Q: What does HSE06 + spin-orbit coupling give for electrons in hexagonal YGaO3 [P6_3cm]?
A: The thermoelectric power (TEP) at 600 K with doping of 1e+18 per cubic centimetre is -463 uV/K, the thermoelectric power (TEP) at 600 K with doping of 1e+19 per cubic centimetre is -269 uV/K and the thermoelectric power (TEP) at 600 K with doping of 1e+20 per cubic centimetre is -107 uV/K.

Task: estimate the r2SCAN meta-GGA result for lithium cadmium borate [P-1].
Answer: vibrational contribution to the free energy at 50 K 90 meV/atom, vibrational contribution to the free energy at 100 K 88 meV/atom, vibrational contribution to the free energy at 200 K 80 meV/atom, vibrational contribution to the free energy at 298 K 65 meV/atom, vibrational contribution to the free energy at 600 K -12 meV/atom and vibrational contribution to the free energy at 1000 K -165 meV/atom